DFT results

With PBEsol, we obtain for neutral antisite Ti on the P sublattice (TiP) in ScTiP (P4/nmm, tetragonal) (simulation box of 48 atoms) a N(E) within ~0.4 eV of EF of 0.856 states/eV per atom. Calculations on Au substituting for Pd (site 1 of 5) in MgHf3Pd12 (P4/mmm) (1 in 24) with r2SCAN yield a substitution energy of -0.4 eV.